Computed values

La2S3 (P-3m1) was studied in rSCAN, where its calculated smallest direct gap equals 2.622 eV. In experiments on La2S3 (γ, Th3P4-defect structure, I-43d), the optical gap is 2.9 eV.
SrCaAsCl (R3m) was studied in DD-r2SCANH, where its calculated smallest direct gap equals 2.593 eV.
ordered NaGaS1.5Se0.5 (R3m) was studied in vdW-DF3-opt2, where its calculated band gap equals 0.0 eV.
Within GGA-PBEsol, Cs3F2I (P-3m1) (remark: without LO-TO splitting) is found to have a highest zone-center phonon of 191 cm⁻¹.
Within r²SCAN, Cs2ZnCl2Br2 (I4/mmm) (on the lattice of Cs2CdCl2Br2) is found to have a calculated smallest direct gap of 3.624 eV.
Within SevenNet-0 (machine-learned potential), Ti4Cd3 (P6/mmm) (remark: without LO-TO splitting) is found to have a highest zone-center phonon of 313 cm⁻¹.
Within HSE, BaMg2AgAu (I4mm) is found to have a calculated band gap of 0.0 eV.
NaAg3ZrTe4 (P-43m) was studied in r²SCAN, where its electron effective mass equals 1.16 electron masses.